1. GaAu₃ in R3: DFT (LDA) (remark: doubtful: it includes the strain energy of another functional's geometry) energy relative to the Immm phase 25.51 meV/atom
2. SnPb₂S₃ in Pmmn: DFT (r2SCAN) energy relative to the Immm phase -6.75 meV/atom